## delta-MoN (P63mc)
r²SCAN, from the optical spectrum results
plasma energy of the free electrons: 3.41 eV

## ScAuGe (P63mc), wavelength: 633, thickness: 10
PBEsol, from the optical spectrum results
plasma energy of the free electrons: 1.58 eV

## GaCsAs (P-6m2)
r²SCAN, from the optical spectrum results
plasma energy of the free electrons: 3.80 eV

## BaAl3Ge (I4mm)
r²SCAN, from the optical spectrum results
plasma energy of the free electrons: 4.31 eV